DFT results

amorphous InGaZnO₄ with a low mass density of 4.75 g cm⁻³, O atom (bonded to 2 In and 1 Ga; to 2 In, 1 Ga and 1 Zn without the defect; 3.21 Å from the defect) at an O vacancy holding one H (charge -1; as H on metal; the missing O was bonded to 1 In and 3 Zn; nearest metals Zn at 1.7 Å, In at 2.0 Å, Zn at 2.3 Å, Zn at 3.1 Å and Zn at 3.2 Å) by DFT-r2SCAN (remark: such values missed their lab check; a learned potential made the glass; it may ionize in a larger cell; metals trap two of the electrons, and in HSE06 such forms are almost never as stable as charge +1) → ¹⁷O quadrupole coupling constant (C_Q) 4.73 MHz, ηQ 0.25